DFT results

Q: What does DFT (r2SCAN) give for NiLaSi [I4₁md, no. 109]?
A: The La RMS displacement per axis at 298 K is 0.093 Å, the Ni RMS displacement per axis at 298 K is 0.096 Å and the Si RMS displacement per axis at 298 K is 0.092 Å.

Task: estimate the r2SCAN+rVV10 result for ordered Mg₀.₇₅Zn₀.₂₅Se [P4̄3m, no. 215].
Answer: Mg RMS displacement per axis at 298 K 0.122 Å, Zn RMS displacement per axis at 298 K 0.124 Å and Se RMS displacement per axis at 298 K 0.112 Å

Task: estimate the r2SCAN+U result for Pd₂Co₂O₇ [Fd3̄m, no. 227].
Answer: Co RMS displacement per axis at 298 K 0.073 Å, Pd RMS displacement per axis at 298 K 0.052 Å and O RMS displacement per axis at 298 K 0.078 Å

Task: estimate the r2SCAN+rVV10 result for MnPS4 [C2/m].
Answer: Mn RMS displacement per axis at 298 K 0.077 Å, P RMS displacement per axis at 298 K 0.088 Å and S RMS displacement per axis at 298 K 0.084 Å

Task: estimate the r2SCAN+U result for CoCs₂SiO₄ [Cmc2₁, no. 36].
Answer: Cs RMS displacement per axis at 298 K 0.133 Å, Co RMS displacement per axis at 298 K 0.109 Å, Si RMS displacement per axis at 298 K 0.104 Å and O RMS displacement per axis at 298 K 0.131 Å

Task: estimate the r2SCAN+U result for V₂Sc₄O₉ [P3̄c1, no. 165].
Answer: Sc RMS displacement per axis at 298 K 0.067 Å, V RMS displacement per axis at 298 K 0.063 Å and O RMS displacement per axis at 298 K 0.077 Å

Q: What does DFT (r2SCAN) give for IrSnSr₂O₆ [P2₁/c, no. 14]?
A: The Sr RMS displacement per axis at 298 K is 0.082 Å, the Sn RMS displacement per axis at 298 K is 0.056 Å, the Ir RMS displacement per axis at 298 K is 0.051 Å and the O RMS displacement per axis at 298 K is 0.088 Å.

Q: What does DFT (r2SCAN) give for Pt₄Zr₃Sb₄ [I4̄2m, no. 121]?
A: The Zr RMS displacement per axis at 298 K is 0.065 Å, the Pt RMS displacement per axis at 298 K is 0.070 Å and the Sb RMS displacement per axis at 298 K is 0.072 Å.